Compound & Space group & Case & Method & Remark & Result & observed \\
\hline
Cd2 Hg1 Mg1 Se4 & I-42m & - & r²SCAN+rVV10 & - & lattice thermal conductivity along the most conductive direction at 300 K (BTE, r2SCAN) 1.39 W m⁻¹ K⁻¹ & - \\
Ag2 Cu1 Sb1 Se4 & I-42m & - & HSE06 with spin-orbit coupling & - & HSE06 band gap including spin–orbit coupling 0.00 eV & - \\
bismuth diselenide & C2/m & - & r²SCAN+rVV10 & - & bulk modulus B_0 32 GPa & - \\
Ca1 Nb1 O4 (001) surface & P-1 & - & r²SCAN & - & surface energy per unit area 0.95 J/m2 & - \\
Ga3 Ti2 & P4/m & - & r²SCAN & - & heat of formation -0.51 eV per atom & - \\
Cr1 O6 Sc3 & R-3 & temperature: 300, grain: 20 & Boltzmann equation in PBEsol & - & mean relative phonon linewidth at 300 K (BTE, PBEsol) 0.99 %; fraction of lattice thermal conductivity due to wave-like tunneling at 300 K from the Boltzmann transport equation with PBEsol 4.08 % & - \\
Ba3 In2 P4 & C2/c & - & r²SCAN & - & mass per unit volume 4.64 g/cm3; decomposition energy (negative if stable) -27 meV per atom; cohesive energy (E_coh) 3.74 eV per atom & - \\
C3 Nb2 Ta1 & C2/m & - & Meep, on r²SCAN & - & extinction ratio of the wire grid at 365 nm 23.1 dB; wire-grid polarizer transmittance at 365 nm 68 % & - \\
Pt2 Y1 Zn4 & P4_2/mnm & - & r²SCAN & - & G-modulus 30 GPa; Young's modulus 83 GPa & - \\
ZrGeTe3 & Pnma & - & r²SCAN+rVV10 & - & mass per unit volume 5.69 g/cm3; decomposition energy (negative if stable) 57 meV per atom; cohesive energy (E_coh) 4.11 eV per atom & - \\
Ag1 Al1 Cd2 Se4 & I-42m & - & Slack's formula on r²SCAN's elastic constants & - & Slack-model lattice thermal conductivity κ_L at 300 K 0.968 W m⁻¹ K⁻¹ & - \\
Si1 Zr3 (121) surface & P4_2/n & - & r²SCAN & - & surface energy per unit area 2.00 J/m2 & - \\
Ba1 Mg4 Pb2 & P4_2/mnm & NM calculation & r²SCAN & - & computed VBM–CBM gap 0.00 eV & - \\
NaLa5Mg4W4O24 & Cm & - & MPB, on r²SCAN with the gap of HSE06 & - & min. wavelength for anomalous dispersion (negative β_2) in a waveguide 623 nm & - \\
Ba1 Sc2 Se4 & Fd-3m & - & r²SCAN & - & mass per unit volume 4.22 g/cm3; decomposition energy (negative if stable) 193 meV per atom; cohesive energy (E_coh) 4.82 eV per atom & - \\
Mn1 Si1 Ta1 & P-62m & - & r²SCAN+DMFT at 600 K with a fixed double counting & with mostly assumed scattering & paramagnetic DMFT electronic thermal conductivity at 600 K 10.3 W m⁻¹ K⁻¹ & - \\
Ca3 O6 Ru1 & R-3 & - & r²SCAN, with independent particles & - & film extinction coefficient at 248 nm 0.05; 248 nm refractive index (RI) of the film 2.08 & - \\
SrIr2Si2 & I4/mmm & - & revTPSS & - & mass per unit volume 10.08 g/cm3; DOS at the Fermi level 0.28 per eV per atom & - \\
strontium magnesium tungstate & I4/m & - & HSE & - & heat of formation -2.80 eV per atom & - \\
Pd1 Sc1 & Pm-3m & - & phonons alone in r²SCAN, at 300 K & - & electronic mean free path ℓ at T = 300 K from r²SCAN, with any spin–orbit coupling correction included 7.7 nm; phonon-limited electrical resistivity at 300 K 10.77 uOhm cm & - \\
Cd3 Se4 Zn1 & P-43m & - & HSE & - & volume per atom 27.4 A^3/atom & - \\
B4 Mn2 W1 & Immm & - & GGA-PBEsol & - & computed VBM–CBM gap 0.00 eV & - \\
B1 Ba1 F1 O3 Zn1 & P-6 & - & r²SCAN, for one domain at 0 K & - & magnitude of the longitudinal piezoelectric coefficient d_33 along c 0.0 pC/N & - \\
Ga10 O16 Zn1 & R3m & - & r²SCAN & - & G-modulus 82 GPa; Young's modulus 214 GPa & - \\
VCo2Ni & R-3m & (01-12) surface & r²SCAN & - & surface energy per unit area 2.61 J/m2 & - \\
MgSnO3 & R3c & (01-15) surface & r²SCAN & may be polar & surface energy per unit area 1.92 J/m2 & - \\
N1 Ta1 Ti1 & P4/nmm & - & GGA-PBEsol & - & volume per atom 12.4 A^3/atom & - \\
Ag1 Ga1 Te3 Zn1 & Cm & - & r²SCAN+rVV10 & - & volume per atom 29.6 A^3/atom & - \\
Cs2 Te3 (110) surface & Cmc2_1 & - & r²SCAN+rVV10 & - & surface energy per unit area 0.24 J/m2 & - \\
Al2 Ge1 N4 Zn1 & I-42m & - & AMSET without the carriers' screening of phonons (r²SCAN's bands fitted to HSE06's, with spin-orbit coupling) & - & n-type carrier mobility at 600 K computed with AMSET 106 cm² V⁻¹ s⁻¹; AMSET power factor at 600 K and optimal electron doping 3.9 μW/(cm K²); n-type Seebeck coefficient S (10¹⁹ cm⁻³, 600 K, AMSET) -200 μV/K; ZT at optimal n-type doping (T = 600 K, assumed κ_L) 0.20; second-best-axis μ_n at 600 K computed with AMSET 116 cm² V⁻¹ s⁻¹; inverse electron lifetime due to polar phonons in the impurity-free crystal at 600 K 49.9 per ps & - \\
chalcopyrite zinc tin arsenide & - & temperature: 300 & r²SCAN & - & lattice thermal conductivity along the c axis at 300 K (BTE, r2SCAN) 18.13 W m⁻¹ K⁻¹ & thermal conductivity = 15 W/(m K) (chalcopyrite, 300 K) \\
rutile tin dioxide & P4_2/mnm & temperature: 300 & Boltzmann equation in PBEsol & - & average phonon thermal conductivity at 300 K from Boltzmann transport with the PBEsol functional 38.27 W m⁻¹ K⁻¹; PBEsol Boltzmann-transport lattice thermal conductivity κ_l along the lowest-κ direction at 300 K 32.43 W m⁻¹ K⁻¹; max/min anisotropy ratio of κ_lat at 300 K from Boltzmann transport calculations using the PBEsol functional 1.54; mean relative phonon linewidth at 300 K (BTE, PBEsol) 0.75 %; fraction of lattice thermal conductivity due to wave-like tunneling at 300 K from the Boltzmann transport equation with PBEsol 0.42 % & thermal conductivity = 0.311 W/(cm K) (ceramic, 315 K, 98 wt% SnO2, bulk density 6.5 g/cm3) \\